Computed values

Formula & System & Theory & Remark & Result \\
\hline
corundum (Al$_2$O$_3$) & P replacing O, q = -1, n$_{def}$ = 1 × 10²⁰ cm⁻³, no scattering by free carriers & HSE06 (partly with r²SCAN force constants) + T-matrix and Boltzmann transport & the same calculation in r2SCAN missed its lab check on dopants that give free carriers & ⟨τ$_{ph}$-def⁻¹⟩ at 2 THz (mass difference only) 0.023 ns⁻¹; ⟨τ$_{ph}$-def⁻¹⟩ at 3 THz (mass difference only) 0.12 ns⁻¹; ⟨τ$_{ph}$-def⁻¹⟩ at 4 THz (mass difference only) 0.43 ns⁻¹; ⟨τ$_{ph}$-def⁻¹⟩ at 6 THz (mass difference only) 3.2 ns⁻¹; ⟨τ$_{ph}$-def⁻¹⟩ at 8 THz (mass difference only) 11 ns⁻¹; ⟨τ$_{ph}$-def⁻¹⟩ at 12 THz (mass difference only) 26 ns⁻¹ \\
the Σ25 (430)[001] symmetric tilt grain boundary in fcc Rh & - & r²SCAN + Landauer transport & this method missed its lab check; may not be converged & RA product 0.187 fΩ m²; mean electron reflection probability 30.4 %; area-normalised Landauer conductance, G/A 1.626 ×10¹⁵ S/m² \\
hydrogen-terminated (100) surface of Si$_{0.5}$Ge$_{0.5}$ (2×1 reconstruction, one H per dimer atom) & reaction Si-H* + BCl3 → Si-BCl2* + HCl (ligand exchange on a hydrogen-ended surface), surface cell area 1.22 nm² & ωB97M-V//r²SCAN+rVV10 with a CCSD(T) cluster correction & not checked against measurements; one random arrangement of the alloy & activation barrier from the adsorbed state 1.72 eV; saddle-point energy relative to the separated reactants 1.38 eV; reverse activation barrier measured from the adsorbed final state 1.08 eV; E$_a$,overall incl. desorption (largest energy increase from any state to a later one) 1.72 eV \\
Pca2₁ HfO$_2$ with 6.25% Y on cation sites and 3.12% F on anion sites & zero pressure, one Hf$_{30}$Y$_2$O$_{62}$F$_2$ SQS & HSE06 on r²SCAN+rVV10 geometries & not checked against measurements & calculated energy band gap (counting any defect levels) 6.11 eV \\